DFT results

Compound & Space group & System & Functional & Formation enthalpy [eV] \\
\hline
Er$_{4}$Rh$_{7}$Ge$_{6}$ & Im-3m & neutral vacancy on the Ge sublattice, Ge-rich chemical potentials & r²SCAN & 2.8 \\
ZrVGe & I4/mmm & neutral vacancy on the vanadium sublattice, V-rich chemical potentials & r²SCAN & 2.4 \\
Sr3MgGeN4 & Pnna & neutral N vacancy, site 8e at 0.02 0.08 0.66, N-rich & r²SCAN & 2.6 \\
Ba$_{5}$In$_{4}$Te$_{4}$S$_{7}$ & Imm2 & neutral vacancy on the Te sublattice, Wyckoff 4d, x = 0, y = 0.09, z = 0.65, tellurium-rich growth conditions & r2SCAN+rVV10 & 2.2 \\